Simulation summary

1. WF6 on θ-TaN(0001) capped by one full layer of NH standing in for the next N layer, coverage 1.12 per nm², intact: r2SCAN+rVV10 (remark: the program warned about an electronic state; an idealized termination) d_min(W_ads···H_surf), nonbonded 3.26 Å, largest change in W-F bond length on adsorption 0.059 Å